DFT results

HSE06 hybrid DFT predicts that KZnSb in P6_3/mmc, #194 has a computed Eg^dir of 1.33 eV.
HSE06 hybrid DFT gives Ba2AsI in R-3m, #166 a computed Eg^dir of 1.91 eV and a ρ of 4.68 g/cc.
HSE06 hybrid DFT gives Li2TaNbSe4 in P-6m2 a computed Eg^dir of 1.52 eV.
HSE06 hybrid DFT predicts that Ba2CdBeTe4 in I-42m, #121 has a computed Eg^dir of 1.64 eV.
HSE06 hybrid DFT predicts that Al3RhO6 in R3, #146 has a computed Eg^dir of 4.47 eV.
HSE06 hybrid DFT gives Rb2SiF6 in Fm-3m a computed Eg^dir of 9.57 eV.
DFT (PBE) gives Ca2BiH in I-42d, #122 (without spin polarization) a computed Eg^dir of 0.58 eV.
HSEsol predicts that Cu2PdCl4 in P-1, #2 (without spin polarization) has a computed Eg^dir of 1.70 eV and a ρ of 3.99 g/cc.